DFT results

Task: estimate the r2SCAN result for Mo3ScB4 [No. 38].
Answer: ΔEf -0.58 eV atom⁻¹

Task: estimate the r2SCAN result for Pd6Gd2Si [No. 166].
Answer: Gd magnetic moment 7.04 μB

Q: What does r2SCAN+rVV10 give for C2H5KN3O4PS [No. 2]?
A: The C44 is 9.2 GPa, the C55 is 10.2 GPa, the C66 is 16.4 GPa, the C14 is 1.0 GPa, the C15 is 0.2 GPa and the C16 is 11.4 GPa.

Q: What does HSE06 give for Cs2TaI6 [Fm-3m]?
A: The computed electronic band gap is 1.00 eV.

Task: estimate the r2SCAN result for Zn4Au3Mg2 [No. 12].
Answer: plasma frequency ωp 6.76 eV, rms Fermi velocity ⟨v_F²⟩^(1/2) 11.7 ×10⁵ m/s, λ × ρ0 13.1 ×10⁻¹⁶ Ω m², minimum unscreened plasma frequency 6.06 eV, maximum plasma energy ħω_p 7.34 eV and product of resistivity and electron mean free path along the most favourable axis 11.7 ×10⁻¹⁶ Ω m²

Q: What does r2SCAN give for CuK3O3 [No. 2]?
A: The ΔEf is -1.23 eV atom⁻¹.

Task: estimate the r2SCAN+rVV10 result for Ba7AuSb2O2 [I4/mmm].
Answer: magnitude of the spin contribution to the gold magnetic moment in the presence of SOC 0.34 μB

Q: What does r2SCAN give for BiTi2 [No. 139]?
A: The PDOS(EF) of titanium 3d orbitals per eV per atom of Ti is 0.63, the PDOS(EF) of bismuth 6s orbitals per eV per atom of Bi is 0.007 and the PDOS(EF) of bismuth 6p orbitals per eV per atom of Bi is 0.12.

Q: What does r2SCAN+rVV10 give for La6Te3SeS2 [No. 12]?
A: The bulk modulus B0 is 69 GPa.

Task: estimate the r2SCAN result for HfCr2MnS6 [No. 146].
Answer: hole effective mass mh* in the (001) plane 2.1 m₀ and hole mass parallel to the c-axis 1.1 m₀

Task: estimate the r2SCAN result for PdRuZr2 [No. 123].
Answer: interband imaginary permittivity ε″ at 3 eV 11 and interband imaginary permittivity ε″ at 5 eV 11

Task: estimate the r2SCAN result for InCaF6 [No. 225].
Answer: nearest-neighbour bond length d(In–F) 2.07 Å and nearest-neighbour bond length d(Ca–F) 2.24 Å

Q: What does r2SCAN + spin-orbit coupling give for Zr4FeIr [I422]?
A: The MAE density is 1.69 MJ/m³ and the magneto-crystalline anisotropy energy E_MCA is 1.3 meV per magnetic atom.

Q: What does r2SCAN give for PtCuS2 [No. 53]?
A: The ΔEf is -0.39 eV atom⁻¹.

Q: What does r2SCAN give for CoW4Ti9 [No. 194]?
A: The unscreened Drude plasma energy is 2.01 eV, the minimum unscreened plasma energy over polarizations is 1.63 eV, the lowest-energy plasmon is 19.89 eV, the solar absorptance of an opaque sample is 39 %, the visible light transmission (VLT) through a 10 nm film is 17 % and the width of the hyperbolic frequency range is 0.00 eV.

Task: estimate the HSE06 result for PuCaRbCl6 [No. 163].
Answer: computed electronic band gap 3.68 eV